First-principles data

C-type (bixbyite) Y2O3(111) without adsorbates, surface Y atom (bonded to 5 O, and to C of the adsorbate; 0.9 Å below the adsorbate-free surface's top heavy atom) beside reacted SiMe3Cl (split into C3H9Si (on O and Y) and Cl (on Y)), surface coverage 0.52 nm⁻²; r2SCAN on r2SCAN+rVV10 geometries (remark: other products may be lower); ground-state QTAIM charge of Y 2.17 e; final-state partial charge on Y from Bader analysis, including the charge of the core hole 2.48 e